Simulation summary

| crystal | case | method | remark | nuclear quadrupole coupling constant C_Q of ¹⁷O [MHz] |
|---|---|---|---|---|
| amorphous InGaZnO4 | O atom (bonded to 3 In and 1 Zn; 3.92 Å from the defect) at interstitial H (charge -1; as H on metal; nearest metals In at 1.9 Å, In at 2.0 Å, Zn at 3.3 Å, Zn at 3.3 Å and Ga at 3.3 Å) | HSE06 on r2SCAN geometries | such values missed their lab check; a learned potential made the glass; usually not the lowest form at this charge | 3.64 |